Calculated properties

## reduced-density amorphous InGaZnO$_{4}$ (ρ = 4.75 g cm⁻³), O atom (bonded to 1 In and 2 Zn; 2.59 Å from the defect) at interstitial H (charge +1; as a hydroxyl; nearest metals Zn at 2.4 Å, In at 2.5 Å, Zn at 2.6 Å, Ga at 3.3 Å and Ga at 3.7 Å)
r2SCAN meta-GGA results
remark: such values missed their lab check; a learned potential made the glass
electric quadrupole coupling constant C_Q of the O-17 nucleus: 4.74 MHz
asymmetry parameter of the nuclear quadrupole interaction: 0.43